Simulation summary

1. Ni2Ge (P6_3/mmc, no. 194): DFT-r2SCAN enthalpy of formation -0.2 eV atom⁻¹; vs expt.: Ni2Ge (Pnma): formation enthalpy -26.3 kcal/mol (298 K)
2. C4H4Cl2 (P-1, no. 2), pressurized to 3 GPa: HSE06+D3 average volume per atom 11 Å^3/atom